Computed values

Within DFT-LDA, PbGeCTe (R3m, rhombohedral) is found to have a V/N of 20.8 Å^3/atom.
the Te(100) surface (Cmmm, orthorhombic) (11.3 Å thick layer) was studied in PET-OMAD-S (machine-learned potential), where its surface energy per unit area equals 0.32 J m-2.
the rock-salt ScN(001) surface (13.5 Å thick layer) was studied in GGA-PBE, where its workfunction equals 3.56 eV.
Within r2SCAN meta-GGA, a phosphorus substitutional on germanium in SnSiGe2 (P-4m2, tetragonal) (substitution level 1/16) is found to have a theoretical occupied-unoccupied gap of 0.000 eV.